First-principles data

crystal  method  remark  result
Zn0.6875Mg0.3125O–ZnO heterointerface (substrate: ZnO(0001))  HSE06 with spin–orbit coupling  -  conduction band offset ΔE_c (positive if lower in Zn0.6875Mg0.3125O) -0.435 eV; calculated E_g(Zn0.6875Mg0.3125O) 3.149 eV; calculated E_g(ZnO) 2.472 eV
LaYO3 (110) (Pnma) with a ThTe (110) (Pm-3m) overlayer  r2SCAN+rVV10  this method failed a lab check: work of separation  work per unit area to separate the interface into two free surfaces 1.54 J/m²
CaHBr (001) (P4/nmm) with a Ge2Sb2Te5 (0001) (P-3m1) overlayer  r2SCAN+rVV10  -  work per unit area to separate the interface into two free surfaces 0.22 J/m²; shortest interatomic distance across the interface 3.80 Å; interfacial dipole energy 0.04 eV
LaS (100) (Fm-3m)/NbRuSb (110) (F-43m) interface  r2SCAN+rVV10 with HSE06 band edges  this method failed a lab check: a barrier's change between two metals on one substrate  n-type barrier height 0.49 eV; p-type barrier height 0.50 eV
Pnnm RuSb2(110) on F-43m ScNiBi(110)  r2SCAN+rVV10  -  work per unit area to separate the interface into two free surfaces 1.69 J/m²; shortest interatomic distance across the interface 2.40 Å; interfacial dipole energy 0.41 eV
I-42d ZnSiAs2(110) on P-4m2 AlInP2(100) [zincblende (110)], fit 2  HSE  not checked against measurements  valence band offset ΔE_v (positive if lower in AlInP2) 0.51 eV; conduction band offset ΔE_c (positive if lower in AlInP2) 0.02 eV
Ti (10-10) (P63/mmc) with a ZrSiO4 (110) (I41/amd) overlayer  r2SCAN+rVV10  this method missed its lab check  zero-frequency relative permittivity of the film's bulk crystal in the out-of-plane direction 12.5; bulk electronic dielectric constant of the film material normal to the interface 3.83
KLuS2 (0001) (R-3m) with an Ag3PSe4 (010) (Pmn21) overlayer  r2SCAN+rVV10  -  work per unit area to separate the interface into two free surfaces 0.36 J/m²; shortest interatomic distance across the interface 3.38 Å; interfacial dipole energy 2.42 eV